Calculated properties

Within PET-OMAD-S (machine-learned potential), Ti2PtAgAl2 (P-6m2) (remark: without LO-TO splitting) is found to have a top zone-centre optical mode of 325 cm⁻¹. Al3As2Sb (Imm2) (+1.5% biaxial strain in the (010) plane) was studied in r²SCAN (remark: without LO-TO splitting), where its top zone-centre optical mode equals 347 cm⁻¹. Mn4ZnSSeTe3 (Cm) was studied in GGA-PBEsol (remark: not the ground state; without LO-TO splitting), where its top zone-centre optical mode equals 293 cm⁻¹. Mg2Si3 (Pnnm) was studied in PET-OMat-S (machine-learned potential) (remark: without LO-TO splitting), where its top zone-centre optical mode equals 390 cm⁻¹. Within MACE-MPA-0+D3(BJ) (machine-learned potential), Cd3Zn2Se2Te3 (R3m) (remark: without LO-TO splitting) is found to have a top zone-centre optical mode of 210 cm⁻¹. LaAlH6 (Fm-3m) was studied in AM05 (remark: without LO-TO splitting), where its top zone-centre optical mode equals 1859 cm⁻¹. Zn2SSe (P-4m2) (at 4.5 GPa) was studied in Stillinger-Weber (force field) (remark: without LO-TO splitting), where its top zone-centre optical mode equals 476 cm⁻¹. Within SOGGA, rock salt TlI (remark: without LO-TO splitting) is found to have a top zone-centre optical mode of 57 cm⁻¹. In experiments on TlI (CsCl type, Pm-3m), the zone-centre TO phonon is 52 cm⁻¹. Ga2STe2 (Imm2) was studied in GGA-PBEsol (remark: without LO-TO splitting), where its top zone-centre optical mode equals 369 cm⁻¹. NiCoAl (Cmcm) was studied in r²SCAN (remark: without LO-TO splitting), where its top zone-centre optical mode equals 364 cm⁻¹. Within r²SCAN, AlZrZn2 (P4/mmm) (remark: without LO-TO splitting) is found to have a top zone-centre optical mode of 256 cm⁻¹. ZnGeO3 (Amm2) (+0.8% uniaxial strain along [010]) was studied in GGA-PBEsol (remark: without LO-TO splitting), where its top zone-centre optical mode equals 808 cm⁻¹. Within GGA-PBEsol, Hf3AuCu2 (P4/mmm) (remark: without LO-TO splitting) is found to have a top zone-centre optical mode of 149 cm⁻¹. CaMnRhP2 (I-4m2) was studied in MACE-MPA-0 (machine-learned potential) (remark: without LO-TO splitting), where its top zone-centre optical mode equals 320 cm⁻¹. Zn2Y2Cu2As3P (Cm) (+2% biaxial strain in the (001) plane, other dimensions held) was studied in r²SCAN (remark: without LO-TO splitting), where its top zone-centre optical mode equals 271 cm⁻¹. Within GGA-PBEsol, MgO2 (Immm) (remark: without LO-TO splitting) is found to have a top zone-centre optical mode of 945 cm⁻¹.